Computed values

| formula | space group | functional | net spin moment [Bohr magnetons per atom] |
|---|---|---|---|
| KCuCoSe₂ | Cccm | DFT (PBE) | 0.00 |
| AuIn₂ | P6₃/mmc | DFT (PBE) | 0.00 |